1. TaMoN2 (space group P-3m1): PET-OMAD-S (machine-learned potential) modulus of rigidity (Hill average) 208.8 GPa, Young's modulus (Voigt–Reuss–Hill average) 518.9 GPa, single-crystal elastic constant C11 530.0 GPa, single-crystal elastic constant C12 206.9 GPa, single-crystal elastic constant C13 213.6 GPa, single-crystal elastic constant C33 730.9 GPa
2. LiAlS2 (lithium aluminum disulfide) (space group No. 160), (11-20) face, thickness t = 5.6 Å: DFT-PBEsol surface formation energy 0.5 J m⁻²
3. CdZnAl4O8 (space group No. 12): MACE-MPA-0 (machine-learned potential) volume 10 Å³/atom
4. WMoSeTe3 (space group Imm2): PET-OMat-S (machine-learned potential) (remark: doubtful: it includes the strain energy of another functional's geometry) E_form -0.3 eV/atom
5. HfZrSiGeO8 (space group No. 119): RPBE E_form -2.7 eV/atom
6. 1T-Sc2CCl2 (space group No. 164): r2SCAN+rVV10 volume 18 Å³/atom
7. Si6C5Ge (space group No. 146), V_Si^0 defect (site 1 of 4), cell size N_atoms = 24: DFT-PBEsol average nearest-neighbor outward relaxation at the defect site 0.617 Å, greatest distance moved by any host atom 0.696 Å
8. W2MoSi6 (space group No. 21), (001) face, thickness t = 13.3 Å: rSCAN theoretical bandgap 0.0 eV
9. Ga5AlN4As2 (space group P3m1), O substituting for N (site 2 of 4), 1 in 12: DFT (r2SCAN) substitutional energy -1.2 eV
10. WMoO6 (space group No. 6): DFT-PBE theoretical bandgap 1.3 eV
11. Zr2Se3S3 (space group Pm), sheet, 2 layers: PBE+D3(BJ) (remark: doubtful) CBM depth below vacuum 4.9 eV
12. Tl3NSe2S (space group No. 8): DFT-PBE mean nearest-neighbor distance dNN(Se) 1.967 Å, mean nearest-neighbor distance dNN(S) 1.737 Å